Calculated properties

compound & space group & functional & mean interband ε″ (800–2500 nm) \\
\hline
ScAlSn & Cmcm, No. 63 & r²SCAN & 36 \\
SnSbAs & P3m1, No. 156 & r2SCAN+rVV10 & 60 \\
Sc$_{3}$Ni$_{2}$In$_{4}$ & P-6, No. 174 & r²SCAN & 28 \\
La$_{2}$Pd$_{4}$InSb$_{3}$ & P-4m2, No. 115 & r²SCAN & 25 \\
MnP-type PdGe & Pnma, No. 62 & r²SCAN & 30 \\
Y$_{3}$Rh$_{2}$Sn$_{3}$ & Cmcm, No. 63 & r²SCAN & 28 \\
MnAu & P4/mmm, No. 123 & r²SCAN & 31 \\
Hf$_{4}$BiSbAs$_{2}$ & P-6m2, No. 187 & r²SCAN & 35 \\
Nb2PdSe6 & C2/m & r2SCAN+rVV10 & 8.5 \\
TiTaSi2Sb2 & P4mm & r²SCAN & 17 \\
TaNb3Ga2B2 & P3m1 & r²SCAN & 27 \\
Pr$_{2}$Co$_{2}$I & P6$_{3}$/mmc, No. 194 & r2SCAN+rVV10 & 18 \\